When the band of the C-C stretch of CH3 bonded to C (mixed with the N-C stretch of CH3 bonded to N; N-C stretch of CH2 bonded to C and N; the higher in wavenumber of 2 such; one mode per cell) at the reacting site after the step O-H* + (O)2Hf(NEtMe)2* → (O)3Hf(NEtMe)* + HNEtMe (earlier: Hf(NEtMe)4 binds at O-H and loses NEtMe as HNEtMe, then the grafted group loses NEtMe as HNEtMe to another O-H) on amorphous SiO2 with 4.1 OH/nm² (1.5 nm² cell) is calculated with rev-vdW-DF2 (remark: such values missed their lab check in r2SCAN+rVV10; one small patch, and a learned potential made the glass; the product may have lower forms), the harmonic vibrational frequency is 987 cm-1.

When Si_i in amorphous Hf41Si11N48 (relaxed from the largest voids, mean over sites) is calculated with PBEsol on r2SCAN geometries (remark: the same calculation in r2SCAN missed its lab check; a learned potential made the glass; other atoms move most in some hops; single hops understate the barrier to diffusion), the smallest single-jump activation barrier is 0.84 eV and the transition-state solution energy for the easiest hop, relative to bulk silicon is 1.50 eV.